DFT results

Compound & Symmetry & System & Functional & Volume per atom [A^3/atom] \\
\hline
delafossite LuAgO2 & R-3m & +1% uniaxial strain along [11-20] & GGA-PBEsol & 15 \\